Computed values

r2SCAN+rVV10 predicts that platinum(001)/iridium oxide (101) has a work of interfacial separation per unit area of 2.64 J m-2, a min(W$_{sep}$, 2γ_metal) of 2.64 J m-2, a contact angle θ of 87 deg and a metal–substrate distance of 1.69 Å.
r2SCAN+rVV10 with HSE06 band edges predicts that monoclinic niobium ditelluride (20$\bar{1}$)/orthorhombic molybdenum trioxide (100) (remark: this method failed a lab check: a barrier's change between two metals on one substrate) has a barrier height Φ$_{Bn}$ of 0.29 eV and a barrier height Φ$_{Bp}$ of 2.91 eV.
r2SCAN+rVV10 with HSE06 band edges predicts that cubic barium oxide (100)/hexagonal tungsten disulfide (0001) has a valence-band offset (film minus the substrate) of 0.31 eV and a conduction-band offset (film minus the substrate) of 2.03 eV.
r2SCAN+rVV10 predicts that Fm-3m SrO(100) on P63/mmc MoTe2(0001) has an interface separation energy of 0.38 J m-2, a shortest film–substrate distance of 3.48 Å and an interface dipole of -0.54 eV.
r2SCAN+rVV10 with HSE06 band edges predicts that PtSTe on HfS2 (remark: unreliable, as it has next to no gap; this method failed a lab check: barrier for holes) has a valence-band offset (bottom layer minus the top layer) of -1.740 eV.
r2SCAN+rVV10 with HSE06 band edges predicts that tetragonal silver gallium selenide (101)/tetragonal cadmium silicon arsenide (101), coincidence cell 2 (remark: this method missed its lab check) has a valence-band offset (film minus the substrate) of -0.81 eV and a conduction-band offset (film minus the substrate) of -0.88 eV.
r2SCAN with HSE06 band edges predicts that ErBi on β-Ga2O3(001) (remark: this method failed its lab check; 4f levels left out) has a barrier height Φ$_{Bn}$ of -0.32 eV and a barrier height Φ$_{Bp}$ of 4.51 eV.
r2SCAN+rVV10 predicts that C2/m CoGe(001) on I4/mmm Sr3Ti2O7(001) has a shortest film–substrate distance of 1.84 Å and an interface dipole of 2.52 eV.
r2SCAN predicts that Mg$_{3}$La on a SiGe(110) substrate has an interface energy per unit area of -0.92 J m-2.
r2SCAN gives Ni2In3 on InAlP2(001) an interface energy per unit area of 0.84 J m-2.
r2SCAN+rVV10 predicts that an antiferroelectric lead zirconate (011)/orthorhombic ScAlN$_{2}$(100) [wurtzite (11-20)] junction has an interface separation energy of 1.91 J m-2, a shortest film–substrate distance of 1.96 Å and an interface dipole of 1.94 eV.
r2SCAN with HSE06 band edges gives a-ZrO$_{2}$ covered by crystalline Nb$_{3}$ScN$_{4}$, interfacial oxygen 7 nm⁻² (remark: a learned potential made the glass; doubtful) a barrier height Φ$_{Bp}$ of 3.169 eV.
r2SCAN with HSE06 band edges predicts that Pd$_{2}$Ga on a germanium(100) substrate (remark: this method failed its lab check) has a barrier height Φ$_{Bn}$ of 0.58 eV and a barrier height Φ$_{Bp}$ of 0.07 eV.
r2SCAN+rVV10 predicts that copper(111)/dimolybdenum nitride (100) has a work of interfacial separation per unit area of 3.07 J m-2, a min(W$_{sep}$, 2γ_metal) of 3.07 J m-2, a contact angle θ of 49 deg and a metal–substrate distance of 2.31 Å.
r2SCAN with hybrid band edges gives amorphous Tb0.7La0.3O1.5 on GaN (remark: a learned potential made the glass; this method failed a lab check: barrier for electrons; 4f levels left out) an electron barrier height of 1.801 eV.
r2SCAN+rVV10 gives Sb(0001) on B-ended TiB2(0001) (aluminium diboride structure) a work of interfacial separation per unit area of 1.48 J m-2, a contact angle θ of 0 deg and a metal–substrate distance of 2.19 Å.
r2SCAN+rVV10 gives a cubic LaMg(100)/trigonal SrMg$_{2}$Sb$_{2}$(0001) junction a shortest film–substrate distance of 3.13 Å and an interface dipole of -0.34 eV.
r2SCAN+rVV10 predicts that bilayer TaOsSe$_{4}$ (remark: this method failed a lab check: work of separation) has a separation work of 0.354 J m-2.
r2SCAN with HSE06 band edges gives La on Si(001) a barrier height Φ$_{Bn}$ of 0.16 eV and a barrier height Φ$_{Bp}$ of 0.96 eV. Measurements on La on Si find a Schottky barrier for electrons of 0.4 eV (n-type) and a Schottky barrier for holes of 0.7 eV (p-type).
r2SCAN predicts that Lu3Ni on amorphous ZrO2 (remark: a learned potential made the glass) has a vacuum work function of the electrode cleaved from the insulator of 3.197 eV and an unrelaxed work of separation of 4.815 J m-2.
r2SCAN predicts that Al3Ru on amorphous HfO2 (remark: a learned potential made the glass) has a vacuum work function of the electrode cleaved from the insulator of 4.092 eV and an unrelaxed work of separation of 1.912 J m-2.
r2SCAN with HSE06 band edges predicts that BePd on an aluminum nitride (0001) substrate (remark: this method failed its lab check) has a barrier height Φ$_{Bn}$ of 3.10 eV and a barrier height Φ$_{Bp}$ of 2.51 eV.
r2SCAN+rVV10 with HSE06 band edges gives Pd(001) on InTaO4(010) (wolframite structure) a barrier height Φ$_{Bn}$ of 2.32 eV.
r2SCAN+rVV10 predicts that bilayer Li2WS4 has a normal stiffness of 31.0 GPa/nm, an interfacial shear stiffness of 7.5 GPa/nm and an interlayer gap between outermost atomic planes of 2.783 Å.
r2SCAN predicts that VB2 on AlGaN2(0001) has an interface energy per unit area of 2.24 J m-2.
r2SCAN+rVV10 gives a trigonal MgBe$_{2}$N$_{2}$(0001)/α-Li$_{2}$O(111) junction an interface separation energy of 0.36 J m-2, a shortest film–substrate distance of 2.51 Å and an interface dipole of 0.27 eV.
r2SCAN with HSE06 band edges predicts that YIn$_{3}$ on a beryllium telluride (001) substrate (remark: this method failed its lab check) has a barrier height Φ$_{Bn}$ of 1.39 eV and a barrier height Φ$_{Bp}$ of 1.01 eV.
r2SCAN+rVV10 with HSE06 band edges predicts that monolayer MoS2 on Pd(100) (remark: this method failed a lab check: a barrier's change between two contacts, against spectra) has a barrier height Φ$_{Bn}$ of 0.952 eV and a barrier height Φ$_{Bp}$ of 1.125 eV.
r2SCAN+rVV10 with HSE06 band edges gives orthorhombic distrontium germanide (001)/orthorhombic tin tungstate (010) a valence-band offset (film minus the substrate) of 1.60 eV and a conduction-band offset (film minus the substrate) of 0.61 eV.
r2SCAN+rVV10 gives Pm-3n Nb3Pt(110) on Fm-3m PbS(110) (remark: this method failed a lab check: work of separation) an interface separation energy of 2.75 J m-2.
r2SCAN+rVV10 predicts that a D019 trititanium aluminide (20$\bar{2}$1)/hexagonal cadmium selenide (10$\bar{1}$0) junction has a shortest film–substrate distance of 2.64 Å and an interface dipole of -0.33 eV.
r2SCAN+rVV10 predicts that a monoclinic Sb$_{2}$AsS$_{2}$(20$\bar{1}$)/rhombohedral barium titanate (11$\bar{2}$0) junction has an interface separation energy of 0.53 J m-2, a shortest film–substrate distance of 2.52 Å and an interface dipole of 0.68 eV.